First-principles data

Within DFT (PBE), α-CTa2 (under an applied pressure of 20 GPa) is found to have an electronic density of states near the Fermi level (within about 0.2 eV) of 0.228 states/eV per atom, an orientationally averaged unscreened plasma frequency of 3.748 eV, an ab-plane unscreened plasma frequency of 3.631 eV, a Drude ħω_p (c-axis component) of 3.973 eV, a product of resistivity and electron mean free path, averaged over directions of 21.83 10⁻¹⁶ Ω m² and an in-plane ρλ product of 23.25 10⁻¹⁶ Ω m².